First-principles data

Heusler ScPd2Al by r2SCAN (remark: metallic, and in good metals electrons carry most of the heat) → electronic thermal conductivity by Wiedemann Franz at 300 K 37 W/(m K), bulk over shear modulus 3.27, longitudinal sound speed 5.20 km/s, transverse sound speed 2.42 km/s, mean sound speed 2.73 km/s, Debye temperature 323 K, minimum lattice thermal conductivity 0.88 W/(m K)